DFT results

Crystal; Symmetry; Case; Theory; Remark; Result
AsInPd3; P1, triclinic; substitutional silver on the indium site (site 1 of 2), 1-in-6 replacement; HSE06; -; density of states within about 0.4 eV of the Fermi level 0.311 states/eV per atom
HfN6Ti4Zr; P3m1, trigonal; neutral vacancy on the nitrogen sublattice (site 5 of 6), simulation box of 48 atoms; r2SCAN; -; "mean outward shift of the defect site's first shell of neighbours 0.077 Å; largest shift of a host atom 0.078 Å"
Pb6Se2SnTe5; I4mm, tetragonal; substitutional arsenic on the tellurium site (site 1 of 5), x_As = 20%; LDA; doubtful; "net spin moment of the cell 0.000 μB; largest spin moment on one atom 0.000 μB"
Ni3Sn-type InTi3; -; substitutional bismuth on the titanium site, 1-in-18 replacement; LDA; doubtful: it includes the strain energy of another functional's geometry; substitution energy 0.74 eV
O4SnSr2; Fddd, orthorhombic; -; PBEsol; -; energy of formation -2.41 eV per atom
Zn4SSeTe2; I-4; -; r2SCAN; -; "calculated widest gap near the Fermi level 1.866 eV; calculated gap between filled and empty levels 1.866 eV"
L12 Rh3Ti; -; substitutional silver on the rhodium site, 1-in-24 replacement; r2SCAN-L; -; density of states within about 0.4 eV of the Fermi level 0.871 states/eV per atom
Sr2PdZn; R3m; (11-20) surface, 8.8 Å film; r2SCAN; -; density of states within about 0.2 eV of the Fermi level 0.532 states/eV per atom
MgAu8Al2; P-1; Si substituting for Al, 1 in 6; PBEsol; -; density of states within about 0.4 eV of the Fermi level 0.245 states/eV per atom
ZnCd4Se4S; I-4; -; HSE06; -; energy of formation -0.77 eV per atom
Al3Co3CuRu; P4mm, tetragonal; neutral vacancy on the aluminum sublattice (next to 9 Al, 1 Co and 4 Ru), simulation box of 32 atoms; r2SCAN+rVV10; -; "density of states within about 0.4 eV of the Fermi level 0.682 states/eV per atom; spin polarisation near the Fermi level -43.36 %; net spin moment of the cell 18.22 μB; largest spin moment on one atom 2.031 μB"
CrSbSe; P213; -; MGGAC; -; net moment 1.00 μB per atom
MgCdHgS3; Imm2; -; PBEsol; without LO-TO splitting; top optical phonon 345 cm⁻¹
Mo2Se2TaTe4; P3m1, trigonal; neutral vacancy on the tellurium sublattice (site 4 of 4), relative to the pure elements, supercell of 36 atoms; rev-vdW-DF2; -; defect formation energy 2.66 eV
AgLa3Pd2; R-3c, rhombohedral; neutral silver on the palladium site, simulation box of 24 atoms; r2SCAN; -; "mean outward shift of the defect site's first shell of neighbours 0.089 Å; largest shift of a host atom 0.124 Å"
CoRhRu; I4mm, tetragonal; -; r2SCAN; doubtful: it includes the strain energy of another functional's geometry; energy of formation 0.14 eV per atom